First-principles data

compound & symmetry & case & method & remark & density of electronic states g(E) within roughly 0.2 eV on either side of the Fermi level [states/eV per atom] \\
\hline
BaCuSn(100) surface & P4/nmm & slab thickness = 9.4 Å & r2SCAN & doubtful & 0.630 \\